diamond cubic elemental silicon, (S_Si–V_Si) defect complex, charge +1, spin 1/2, about Cs symmetry, nucleus: Si with 4 Si at 2.35 to 2.36 Å, 3.81 Å from the atom with the most spin | HSE06 | integrated spin magnetization in the atom's Voronoi volume 0.036 electrons | spin-up minus spin-down s occupation in the atom's PAW sphere 0.003 electrons | site-projected net spin of p character (PAW sphere) 0.014 electrons | integrated d spin density inside the atomic PAW sphere 0.001 electrons
B-substituted Al₀.₆₇Sc₀.₃₃N in the layered hexagonal phase, kept flat, with B at 8.33% cation-site occupancy, +3% biaxial strain relative to the wurtzite phase's (0001) plane, one Al₂₈Sc₁₆B₄N₄₈ SQS cell | HSE06 on r²SCAN+rVV10 geometries (remark: this method missed its lab check) | calculated bandgap energy (counting any defect levels) 2.84 eV
amorphous phase of In-Ga-Zn-O with 1:3:6 cation stoichiometry, O atom (bonded to 1 In and 2 Ga; to 1 In, 2 Ga and 1 Zn without the defect; 2.38 Å from the defect) at an O vacancy (charge +2; the missing O was bonded to 1 Ga and 3 Zn; nearest metals Zn at 2.1 Å, Zn at 2.4 Å, Ga at 2.5 Å, Ga at 2.9 Å and Zn at 3.2 Å) | LAK on r²SCAN geometries (remark: such values missed their lab check; a learned potential made the glass; the structure isn't a minimum in HSE06; includes a lasting rearrangement of the glass) | ¹⁷O QCC (C_Q) 4.37 MHz
cubic diamond (carbon), (V_C–V_C) defect complex, charge 0, spin 1, about C2 symmetry, nucleus: C with 4 C at 1.54 to 1.55 Å, 2.43 Å from the atom with the most spin, mean of 2 alike | r²SCAN on HSE06 geometries (remark: the ground state is unsure; may be spin-contaminated) | integrated spin magnetization in the atom's Voronoi volume 0.034 electrons
amorphous SiO₂ surface with an OH density of 4.1 nm⁻², reaction O-[C4H12NSi]* + CoCp2 → O-Co(C5H5)* + [C4H12NSi]C5H5 (CoCp2 = bis(cyclopentadienyl)cobalt) at a full inhibitor layer of bis(dimethylamino)dimethylsilane (bound by SiMe2(NMe2)2 + H* → SiC4H12N* + C2H7N; 2.1 per nm²), 1.45 nm² of surface per supercell | r²SCAN+rVV10 (remark: not checked against measurements; from a constrained structure, not a true saddle; its electronic state is in doubt; one patch of a glass that a learned potential made; the slab has a lower form) | apparent barrier (transition state vs. separated reactants) 3.42 eV | activation barrier from the adsorbed state 4.14 eV
clean (0001) facet of α-Al₂O₃, top Al atom (originally bonded to 3 O) carrying 2 hfac (the surface has 2 H on its O atoms), periodic surface cell, 1.37 nm² in area | r²SCAN+rVV10 (remark: crowded by its periodic images) | Bader charge of the Al atom 2.60 e | total net charge on the ligands (Bader) -1.90 e | outward displacement Δz of the aluminum atom 0.62 Å | smallest bond length linking the aluminum atom to the surface 1.72 Å | number of remaining Al–surface bonds 3
(110) surface of molybdenum with a 2×1 superstructure of oxygen in threefold hollows at half-monolayer coverage, C atom (bonded to 3 H and S) of intact adsorbed MeSH, surface concentration Γ = 0.89 nm⁻² | PBEsol ΔSCF on r²SCAN+rVV10 geometries (remark: not checked against measurements; at best metastable, as a reacted form is lower) | core-level C 1s binding-energy shift (relative to C bonded to 3 H and S in gaseous MeSH, after adding the adsorbate-free surface's work function) -1.30 eV
clean Ge(001) 2×1, reaction GaCl3(g) → GaCl2* + Cl* (dissociative adsorption; the two halves go to opposite ends of two neighbouring dimers) at whichever two nearby dimer atoms give the lowest path (bare Ge and bare Ge), slab model with a 2.56 nm² lateral cell | r²SCAN+rVV10 (remark: not checked against measurements) | ΔE_ads before reaction (negative if bound) -2.26 eV | best-site reaction energy, separated reactants to product (best of the sites found) -1.81 eV